Calculated properties

When In_Ga–Mn_Ga in GaN (charge +1, spin 3/2, about C1 symmetry, nucleus: Ga with 4 N at 1.93 to 2.01 Å, 3.18 Å from the atom with the most spin) is calculated with HSE06, the quadrupole coupling eQVzz/h of ⁶⁹Ga is 17.7 MHz, the field-gradient asymmetry η is 0.34, the net spin on the atom (in its Voronoi cell) is 0.007 electrons, the net s spin on the atom (in its PAW sphere) is 0.003 electrons and the net p spin on the atom (in its PAW sphere) is 0.005 electrons.
We ran DD-PBE0 on HSE06 geometries on C_O–Cl_O in β-Ga2O3 (space group C2/m) (charge 0, spin 1/2, on the O site with 3 Ga at a mean 1.91 Å and the O site with 4 Ga at a mean 2.01 Å, about Cs symmetry, nucleus: Ga with 4 O at 1.95 to 2.14 Å, 1 C at 1.97 Å and 1 Cl at 2.48 Å, 1.97 Å from the atom with the most spin, mean of 2 alike) (remark: this charge is never the stable one) and found that its quadrupole coupling eQVzz/h of ⁶⁹Ga is -53.1 MHz and its net spin on the atom (in its Voronoi cell) is 0.004 electrons.